Calculated properties

Calculations on a substitutional Fe impurity at the Zr site (FeZr) in monoclinic ZrO2 (space group P2_1/c) (lowest-energy configuration for each charge state) with HSE06 (remark: the supercell may bias an open shell's anisotropy; not checked against measurements) yield a formation energy shift per percent of tensile biaxial (001) strain, q = -2, at EF = EV of -100 meV/% and a slope of defect formation energy vs. tensile strain, uniaxial stress along [100], charge -2, Fermi level at the valence band edge of -83 meV/%. With DD-r2SCAN, we obtain for interstitial O (O_{i}) in bixbyite In2O3 (lowest-energy configuration for each charge state) (remark: the supercell may bias an open shell's anisotropy; not checked against measurements) a biaxial strain coefficient of the defect formation energy ((001) plane, tensile positive), lowest value over all orientations, charge state +1, Fermi energy at the valence-band edge of -126 meV/%, a max. slope of formation energy vs. (001) biaxial tensile strain across orientational variants of the defect, q = +1, EF = VBM of -68 meV/%, a strain derivative of the defect formation energy for uniaxial stress along [110] (tensile strain positive), charge state +1, EF at the VBM, minimum over defect orientations of -79 meV/% and a strain coefficient of the formation energy (tension positive) for uniaxial loading along [110] with free lateral relaxation, most positive over orientations, charge +1, Fermi level at EV of -8 meV/%. With r2SCAN, we obtain for the Cu interstitial (Cu_{i}) in m-HfO2 (lowest-energy configuration for each charge state) (remark: the supercell may bias an open shell's anisotropy; not checked against measurements) a formation energy shift per percent of tensile biaxial (001) strain, q = +2, at EF = EV of -115 meV/% and a slope of defect formation energy vs. tensile strain, uniaxial stress along [100], charge +2, Fermi level at the valence band edge of -32 meV/%. Calculations on a substitutional Sc impurity at the Si site (ScSi) in α-quartz SiO2 (space group P3_221) (lowest-energy configuration for each charge state) with DD-r2SCAN (remark: the supercell may bias an open shell's anisotropy; not checked against measurements) yield a dE_f/dε for biaxial strain in the (001) plane, tension positive, q = 0 of -101 meV/%, a lowest slope of formation energy vs. tensile strain among defect orientations, uniaxial stress along [100], charge 0 of -74 meV/% and a highest slope of formation energy vs. tensile strain among defect orientations, uniaxial stress along [100], charge 0 of 20 meV/%. Calculations on a substitutional Cr impurity at the Ga site (CrGa) in beta-Ga2O3 (lowest-energy configuration for each charge state) with HSE06 (remark: the supercell may bias an open shell's anisotropy; not checked against measurements) yield a dE_f/dε for biaxial strain in the (001) plane, tension positive, q = 0 of -2 meV/% and a ∂E_form/∂ε for [100] uniaxial loading with free lateral relaxation, tensile strain positive, charge 0 of -1 meV/%. Calculations on a defect pair of a substitutional Si impurity at the Ga site and an In vacancy (SiGa–VIn) in InGaZnO4 (space group P2/m) (cation-ordered cell, minimum-energy defect configuration for every charge state) with HSEsol (remark: the supercell may bias an open shell's anisotropy; not checked against measurements) yield a formation energy shift per percent of tensile biaxial (001) strain, q = -1, at EF = EV of 130 meV/% and a slope of defect formation energy vs. tensile strain, uniaxial stress along [100], charge -1, Fermi level at the valence band edge of 40 meV/%. Calculations on Si on Hf's site in HfSiO4 (space group I41/amd) (in its lowest form at each charge) with DD-r2SCAN (remark: the supercell may bias an open shell's anisotropy; not checked against measurements) yield a formation energy shift per percent of tensile biaxial (001) strain, q = -1, at EF = EV of -20 meV/%, a strain derivative of the defect formation energy for uniaxial stress along [100] (tensile strain positive), charge state -1, EF at the VBM, minimum over defect orientations of -36 meV/% and a strain coefficient of the formation energy (tension positive) for uniaxial loading along [100] with free lateral relaxation, most positive over orientations, charge -1, Fermi level at EV of 17 meV/%. Calculations on a defect pair of a substitutional Cl impurity at the O site and the H interstitial (Cl_{O}–H_{i}) in cuprite Cu2O (lowest-energy configuration for each charge state) with r2SCAN (remark: the supercell may bias an open shell's anisotropy; not checked against measurements) yield a biaxial strain coefficient of the defect formation energy ((001) plane, tensile positive), lowest value over all orientations, charge state -1, Fermi energy at the valence-band edge of 8 meV/%, a max. slope of formation energy vs. (001) biaxial tensile strain across orientational variants of the defect, q = -1, EF = VBM of 11 meV/%, a strain derivative of the defect formation energy for uniaxial stress along [110] (tensile strain positive), charge state -1, EF at the VBM, minimum over defect orientations of -49 meV/% and a strain coefficient of the formation energy (tension positive) for uniaxial loading along [110] with free lateral relaxation, most positive over orientations, charge -1, Fermi level at EV of 54 meV/%.